Calculated properties

Y5GaN6 [P2/m] | DFT (PBEsol) | transverse elastic wave velocity in the polycrystal: 3.904 km s⁻¹ | elastic Debye temperature θ_D: 541.1 K
Rb2LuScS4 [P2/m] | DFT (PBEsol) | transverse elastic wave velocity in the polycrystal: 2.677 km s⁻¹ | elastic Debye temperature θ_D: 304.8 K
ordered Ta2.5Nb1.5Al0.5Ga0.5Ge [P1] | PET-MAD-S 1.6 (machine-learned potential) | transverse elastic wave velocity in the polycrystal: 2.881 km s⁻¹ | elastic Debye temperature θ_D: 372.2 K
Mg3Hf3Cu3Zn2In [Imm2] | PET-MAD-S 1.6 (machine-learned potential) | transverse elastic wave velocity in the polycrystal: 2.363 km s⁻¹ | elastic Debye temperature θ_D: 306.1 K
TaNb3Pt [Cmmm] | PET-MAD-S 1.6 (machine-learned potential) | transverse elastic wave velocity in the polycrystal: 2.057 km s⁻¹ | elastic Debye temperature θ_D: 265.2 K
NbCu [P4/mmm] | DFT (PBEsol) | transverse elastic wave velocity in the polycrystal: 2.595 km s⁻¹ | elastic Debye temperature θ_D: 356.4 K
HfTi2Cu3 [P-3m1] | DFT (PBEsol) | transverse elastic wave velocity in the polycrystal: 1.948 km s⁻¹ | elastic Debye temperature θ_D: 266.5 K
TaWNiCu [Pmmm] | DFT (PBEsol) | transverse elastic wave velocity in the polycrystal: 2.393 km s⁻¹ | elastic Debye temperature θ_D: 334.5 K
Co2SbAsS2 [P2_1] | PET-OMat-S+D3(BJ) (machine-learned potential) | transverse elastic wave velocity in the polycrystal: 3.700 km s⁻¹ | elastic Debye temperature θ_D: 493.7 K
AgBSSe [I2_12_12_1] | DFT (PBEsol) | transverse elastic wave velocity in the polycrystal: 2.079 km s⁻¹ | elastic Debye temperature θ_D: 271.7 K
Sr3CaS3O [P4/mmm] | SG4 | transverse elastic wave velocity in the polycrystal: 3.273 km s⁻¹ | elastic Debye temperature θ_D: 375.1 K
CuAl [Pmmn] | DFT (PBEsol) | transverse elastic wave velocity in the polycrystal: 2.978 km s⁻¹ | elastic Debye temperature θ_D: 419.9 K
ordered Mg0.2Cd0.2Zn0.6Se [Imm2] | DFT (PBEsol) | transverse elastic wave velocity in the polycrystal: 2.084 km s⁻¹ | elastic Debye temperature θ_D: 240.7 K
ordered Na0.5Li0.5AgSrS2 [Cm] | PET-OMat-S (machine-learned potential) | transverse elastic wave velocity in the polycrystal: 2.532 km s⁻¹ | elastic Debye temperature θ_D: 296.4 K
LuInC3N6 [R3] | PET-MAD-S 1.6 (machine-learned potential) | transverse elastic wave velocity in the polycrystal: 2.352 km s⁻¹ | elastic Debye temperature θ_D: 320.6 K
ordered CsSnBr2Cl0.5I0.5 [Amm2] | DFT (PBEsol) | transverse elastic wave velocity in the polycrystal: 1.299 km s⁻¹ | elastic Debye temperature θ_D: 128.8 K
ordered CuGa0.5Al0.5TeSe [C2] | DFT (PBEsol) | transverse elastic wave velocity in the polycrystal: 2.237 km s⁻¹ | elastic Debye temperature θ_D: 258.1 K
ordered PbSnTe0.5S0.5Se [Pm] | PET-OMAD-S (machine-learned potential) | transverse elastic wave velocity in the polycrystal: 1.592 km s⁻¹ | elastic Debye temperature θ_D: 173.6 K
ordered Sr0.25Ba0.75S [Cmmm] | DFT (PBEsol) | transverse elastic wave velocity in the polycrystal: 2.557 km s⁻¹ | elastic Debye temperature θ_D: 270.4 K
Be2Si2N3Sb [C2] | DFT (PBEsol) | transverse elastic wave velocity in the polycrystal: 3.888 km s⁻¹ | elastic Debye temperature θ_D: 537.7 K
Mg2Cd4SeS3Te2 [P1] | r2SCAN meta-GGA | transverse elastic wave velocity in the polycrystal: 1.886 km s⁻¹ | elastic Debye temperature θ_D: 207.6 K
Be2Si2P3Bi [C2] | N12 | transverse elastic wave velocity in the polycrystal: 3.841 km s⁻¹ | elastic Debye temperature θ_D: 481.9 K
Na2Al2Po3Te [Fmm2] | PET-MAD-S 1.6 (machine-learned potential) | transverse elastic wave velocity in the polycrystal: 1.243 km s⁻¹ | elastic Debye temperature θ_D: 131.6 K
ordered Sn0.5Ge1.5SiN4 [R-3m] | DFT (PBEsol) | transverse elastic wave velocity in the polycrystal: 5.406 km s⁻¹ | elastic Debye temperature θ_D: 828.0 K
ScAl3GeO8 [Cm] | DFT (PBEsol) | transverse elastic wave velocity in the polycrystal: 4.639 km s⁻¹ | elastic Debye temperature θ_D: 698.5 K
BaCaMo4O8 [Amm2] | PET-OMat-S (machine-learned potential) (remark: doubtful: it relaxed to a cell whose proportions differ from the given one's by over 8%) | transverse elastic wave velocity in the polycrystal: 3.208 km s⁻¹ | elastic Debye temperature θ_D: 447.9 K
Ca4Mg4SnGe3 [I4mm] | MACE-MPA-0 (machine-learned potential) | transverse elastic wave velocity in the polycrystal: 2.969 km s⁻¹ | elastic Debye temperature θ_D: 336.0 K
Ag10PtAu [Fmmm] | PET-OMat-S (machine-learned potential) | transverse elastic wave velocity in the polycrystal: 1.488 km s⁻¹ | elastic Debye temperature θ_D: 192.4 K
Sn3PbS2Se2 [C2/m] | MACE-MPA-0 (machine-learned potential) | transverse elastic wave velocity in the polycrystal: 1.825 km s⁻¹ | elastic Debye temperature θ_D: 202.7 K
Ge3C [R3m] | DFT (PBEsol) | transverse elastic wave velocity in the polycrystal: 2.983 km s⁻¹ | elastic Debye temperature θ_D: 383.7 K
NiRu3 [C2/m] | DFT (PBEsol) | transverse elastic wave velocity in the polycrystal: 3.822 km s⁻¹ | elastic Debye temperature θ_D: 542.2 K
Nb3Mo2WRu3Ni3 [P-1] | SevenNet-l3i5 (machine-learned potential) | transverse elastic wave velocity in the polycrystal: 1.493 km s⁻¹ | elastic Debye temperature θ_D: 206.5 K